{"formula": "Ga₂Tl₂SeTe₃", "sg": "Fmm2, No. 42", "case": "+1.5% axial strain along [100] at fixed cross-section", "xc": "HSE06@PBE", "remark": "doubtful: the k-points may have missed a band edge, or a crossing of bands", "calculated band gap [eV]": 0.68}
{"formula": "ZrSiO4", "sg": "Cmmm", "xc": "r²SCAN", "calculated smallest direct gap [eV]": 1.958}
{"formula": "AlTi", "sg": "Pm3̄m, No. 221", "case": "at the lattice parameters of ScAl", "xc": "PET-OMat-S (machine-learned potential)", "remark": "without LO-TO splitting", "highest zone-center phonon frequency [cm-1]": 225}
{"formula": "CoPtMo₂", "sg": "P3m1, No. 156", "xc": "GGA-PBEsol", "net magnetic moment [μB/atom]": 0.16}
{"formula": "Co₆ZrSi₂Ge₄", "sg": "P6̄m2, No. 187", "xc": "optB88-vdW", "calculated band gap [eV]": 0.00}
{"formula": "half-Heusler ZnLiP", "xc": "mBJ", "mean electron effective mass [m_e]": 0.34}
{"formula": "Rh₂EuAs₂", "sg": "I4/mmm, No. 139", "case": "at the lattice parameters of EuFe₂As₂", "xc": "GGA-PBE", "mean distance to the nearest neighbour [Å]": 2.570, "mean distance from the Rh site to its 4 nearest neighbours [Å]": 2.441}
{"formula": "ScLuO3", "sg": "P3m1", "case": "at 10 GPa", "xc": "SevenNet-0 (machine-learned potential)", "lowest optical phonon at the zone centre (negative if imaginary) [cm⁻¹]": 144.3}